Crystal & Space group & System & Method & Remark & Substitution energy [eV] \\
\hline
La3CoBi & R-3m & In substituting for Bi, 1 in 7 & HSE06 & doubtful: it includes the strain energy of another functional's geometry & 0.9 \\
YV2Pd9 & P4/mmm, tetragonal & Ag_Pd (site 2 of 4), on 1 of 18 sublattice sites & PET-OMat-S (machine-learned potential) & - & 0.7 \\
SrYIr4 & F-43m, cubic & Na_Sr, on 1 of 4 sublattice sites & BLYP & doubtful: it includes the strain energy of another functional's geometry & 0.5 \\
ordered VPtS0.5Se3.5 & Pm, monoclinic & Te_Se (site 2 of 7), on 1 of 14 sublattice sites & r2SCAN+D3(BJ) & - & 0.5 \\
Nb3Mo13 & Amm2, orthorhombic & Re_Mo (site 6 of 7), on 1 of 26 sublattice sites & PBEsol & - & 0.0 \\
anti-ThCr2Si2-type La2BiO2 & - & Al substituting for Bi, 1 in 5 & HSE06 & doubtful: it includes the strain energy of another functional's geometry & 2.3 \\
K2AuAgO4 & Pm, monoclinic & Cu_Ag, on 1 of 4 sublattice sites & BLYP+D3(BJ) & doubtful: it includes the strain energy of another functional's geometry & -1.0 \\
Lu3Au3Sb4 & I-43d, cubic & P_Sb, on 1 of 16 sublattice sites & PBEsol & - & 0.2 \\
NbNi7 & P-6m2, hexagonal & Al_Ni (site 3 of 3), on 1 of 21 sublattice sites & PBEsol & - & -1.0 \\
Pd3Se4 & R-3m, rhombohedral & Te_Se (site 1 of 2), on 1 of 16 sublattice sites & rev-vdW-DF2 & doubtful: it includes the strain energy of another functional's geometry & 0.1 \\
CaRuO4 & I41/amd & Os substituting for Ru, 1 in 8 & r2SCAN+rVV10 & - & -0.3 \\
CaPd4Bi2 & P42/mnm & Sr substituting for Ca, 1 in 4 & LDA & doubtful: it includes the strain energy of another functional's geometry & -0.2 \\